DFT results

Task: estimate the r²SCAN result for a random substitutional alloy of SrGd1.75Y0.25O4 (space group Pnma).
Answer: energy of formation -3.5 eV per atom

Q: What does r²SCAN give for the (0 1 0) facet of sodium orthostannate (space group P-1) (top layer O, then O and 2 Na)?
A: The surface energy is 0.7 J/m².

Q: What does r²SCAN give for the (3 1 0) facet of In5 Ti2 (space group P4/mbm) (top layer In, then Ti)?
A: The moment within spheres of topmost atoms (Ti) is 1.26 μB.

Task: estimate the r²SCAN result for the (1 1 0) facet of N3 Ti4 (space group Cmmm) (top layer N, then 2 Ti and, on the other side, top layer 2 Ti, then 2 N).
Answer: mean surface energy 2.92 J/m² and mean tensile surface stress averaged over directions 0.7 N/m

Q: What does r²SCAN give for the (1 0 0) facet of titanite-type CaAlSiO4F (top layer O, then O and CaAlSiF)?
A: The outer atoms move out from slab middle (O) is -0.14 Å.

Q: What does r2SCAN with HSE06 band edges give for As on Se's site in Cu3VSe4 (space group P-43m) (remark: further charges may be stable)?
A: The transition level above valence band (0/-1) is 0.31 eV and the transition level below conduction band (0/-1) is 1.42 eV.

Task: estimate the HSE06 result for a random substitutional alloy of Ba0.5Sr1.5CuO3 (space group Immm).
Answer: theoretical band gap 3.0 eV

Q: What does DD-RSH-CAM give for Cu_i in thallium formate (space group Pnna) (remark: further charges may be stable)?
A: The transition level above valence band (+2/+1) is 2.27 eV, the transition level below conduction band (+2/+1) is 3.55 eV, the transition level above valence band (+1/0) is 4.43 eV, the transition level below conduction band (+1/0) is 1.39 eV, the transition level above valence band (0/-1) is 4.48 eV and the transition level below conduction band (0/-1) is 1.34 eV.

Task: estimate the r2SCAN+rVV10 with HSE06 band edges result for Tb_i in Cl2 Si1 Tb2 (space group P-3m1) (remark: further charges may be stable; 4f levels left out).
Answer: transition level above valence band (+3/+2) 0.05 eV and transition level below conduction band (+3/+2) 0.14 eV

Q: What does HSE06 give for the (0 1 0) facet of GSO (gadolinium oxyorthosilicate) (top layer O, then GdO, from the bulk band edges)?
A: The electron affinity is 1.0 eV.

Task: estimate the r²SCAN result for a random substitutional alloy of Ti0.75Hf0.25 (space group P63/mmc).
Answer: mean nearest neighbour distances (Ti–Ti) 2.95 Å, mean nearest neighbour distances (Ti–Hf) 2.99 Å and mean nearest neighbour distances (Hf–Hf) 3.05 Å

Q: What does r2SCAN+rVV10 give for the (0 1 0) facet of Ba2 Bi2 Mg1 (space group Cmc21) (top layer Ba, then Bi)?
A: The surface energy is 0.6 J/m².

Q: What does r2SCAN with HSE06 band edges give for Va_Ba in B2 Ba2 Ca1 O6 (space group C2/m) (growth conditions most conducive to defect formation) (remark: further charges may be stable)?
A: The formation energy with Fermi level at valence band top (charge -1) is 3.82 eV and the formation energy with Fermi level at valence band top (charge -2) is 5.50 eV.

Task: estimate the r²SCAN result for a random substitutional alloy of Ni3Pt0.75Al0.25 (space group Pm-3m).
Answer: mean sizes of spin moments in atomic spheres (Ni) 0.74 μB and mean sizes of spin moments in atomic spheres (Pt) 0.31 μB

Q: What does r²SCAN give for a random substitutional alloy of Ba2Ir0.467Sn0.533O4 (space group I4/mmm)?
A: The volume is 16 Å³ per atom.

Task: estimate the r2SCAN with HSE06 band edges result for Va_Al in topaz-type Al2GeO4F2 (growth conditions most conducive to defect formation).
Answer: formation energy with Fermi level in mid gap 5.29 eV

Q: What does r²SCAN give for the (130) surface of Sc2TaRu3 (space group Cmmm) (ending in half a plane of Ru over Sc2Ta)?
A: The work function is 3.7 eV.

Q: What does r²SCAN give for the (1 0 0) facet of C1 La3 Tl1 (space group Pm-3m) (top layer LaTl, then La2C and, on the other side, top layer La2C, then LaTl)?
A: The mean surface energy is 0.74 J/m² and the mean tensile surface stress averaged over directions is 1.2 N/m.

Q: What does r2SCAN with HSE06 band edges give for H_i in sodalite-type tetracalcium trialuminate (growth conditions most conducive to defect formation)?
A: The formation energy with Fermi level in mid gap is 0.71 eV.

Q: What does HSE06 give for the (0 0 1) facet of stannite CFTS (top layer a half layer of Cu, then 2 S, from the bulk band edges)?
A: The electron affinity is 4.0 eV.

Q: What does r²SCAN give for the (1 1 2) facet of Ge1 O4 Si1 (space group I-4) (top layer O, then 2 O, from the bulk band edges)?
A: The electron affinity is 4.4 eV.

Q: What does HSE06 give for Al_Mg in As1 Mg1 P1 Si1 (space group Cc)?
A: The transition level above valence band (+1/0) is 1.82 eV and the transition level below conduction band (+1/0) is 0.04 eV.

Q: What does HSE06 give for the (010) surface of CaMg2Ga2N4 (space group Cm) (ending in CaMg2Ga2N4 over CaMg2Ga2N4, from the bulk band edges)?
A: The ionization potential is 5.2 eV.

Q: What does r²SCAN give for the (1 0 0) facet of SRO (space group Cm) (top layer Ru, then Sr and, on the other side, top layer 2 O, then Ru)?
A: The mean surface energy is 1.15 J/m² and the mean tensile surface stress averaged over directions is 0.8 N/m.